DFT results

We ran G0W0 from r²SCAN, before the exciton on MgZnO2 (I41/amd) and found that its calculated fundamental gap from G0W0 without electron–hole interaction is 4.45 eV. When H<sub>2</sub>SiCO (P-62m, No. 189) is calculated with G0W0 from r²SCAN, before the exciton, the calculated fundamental gap from G0W0 without electron–hole interaction is 7.15 eV. When RbCa2Mo2O8(OH)·H2O (Cm) is calculated with G0W0 from r²SCAN, before the exciton, the calculated fundamental gap from G0W0 without electron–hole interaction is 7.72 eV. When Mg<sub>5</sub>O<sub>4</sub>Te (P-42<sub>1</sub>m, No. 113) is calculated with G0W0 from r²SCAN, before the exciton, the calculated fundamental gap from G0W0 without electron–hole interaction is 3.25 eV.